Ag6 Al1 Cu5 (Amm2), neutral Cu vacancy (V_Cu) (next to 7 Ag and 5 Cu), 36-atom cell, from the pure elements by MACE-MPA-0 (machine-learned potential) => E_form 0.65 eV